DFT results

CoFe [P4/mmm, No. 123], fixed CoPt cell
functional: GGA-PBE
density of states within about 0.2 eV of the Fermi level: 1.255 states/eV per atom
mean Fermi velocity: 2.933 10⁵ m/s
spin polarisation near the Fermi level: -74.48 %
largest spin moment on one atom: 2.805 μB
experimental value: unstrained CoFe (ordered CsCl type, Pm-3m): ordered moment = 3.05 μB (for Fe, approximate)